Simulation summary

Formula; System; Method; ²⁷Al CQ [MHz]; Voronoi spin population of the atom [electrons]
corundum (Al2O3); N incorporated on the O sublattice next to an O vacancy defect (NO–VO), charge 0, spin 1/2, about C1 symmetry, nucleus: Al with 5 O at 1.85 to 1.94 Å, with the most spin; DD-PBE0 on HSE06 geometries; 6.23; 0.262